Computed values

With PBEsol0, we obtain for Sr2ScNbO6 in I4/mmm, tetragonal (remark: doubtful: it includes the strain energy of another functional's geometry) an energy relative to the Amm2 order of -40.73 meV/atom. Calculations on Nb2WCN2 in Ima2, orthorhombic with vdW-DF-cx (remark: doubtful: it includes the strain energy of another functional's geometry) yield an energy relative to the Amm2 order of 5.223 meV/atom.